## AsSBr (space group P21/m), sheet, 1 layer
r2SCAN+D3(BJ) results
ionization potential: 6.47 eV

## orthorhombic Cs1 Hg2 In1 Se4 (space group I222, no. 23), (010) face, 12.6 Å film
r²SCAN results
ionization potential: 5.93 eV

## orthorhombic Se1 Sr3 Te2 (space group Immm, no. 71), (010) face, 13.0 Å film
GGA-PBEsol results
ionization potential: 4.45 eV

## hexagonal Al2 As3 Ga1 (space group P63mc, no. 186), (10-10) face, 6.9 Å film
HSE results
ionization potential: 5.69 eV

## monoclinic Cd2 Rb2 S1 Se2 (space group C2/m, no. 12), (110) face, 4.1 Å film
HISS results
ionization potential: 5.13 eV

## orthorhombic Se4 Sn1 Zr1 (space group Cmc21, no. 36), free-standing 2D crystal, 3 layers
HSE06+D3(BJ) results
ionization potential: 5.18 eV

## baddeleyite-type TaNO, (100) face, 14.7 Å film
r²SCAN results
ionization potential: 7.06 eV

## rhombohedral magnesium hafnate (MgHfO3) (space group R-3, no. 148), (10-11) face, 8.7 Å film
HSE results
ionization potential: 7.37 eV

## tetragonal ordered In0.5Ga0.5As (space group I-42d, no. 122), (110) face, 8.3 Å film
r²SCAN results
ionization potential: 5.18 eV

## rhombohedral ordered Sn0.2Ge0.8S0.4Te0.6 (space group R3m, no. 160), (11-20) face, 4.1 Å film
r²SCAN results
ionization potential: 5.04 eV

## GdNbO4 (space group C2/c), (110) surface, 9.6 Å film
HSE results
ionization potential: 6.15 eV

## In2 Sb4 Se4 Te5, free-standing 2D crystal
HSE results
remark: doubtful
ionization potential: 5.45 eV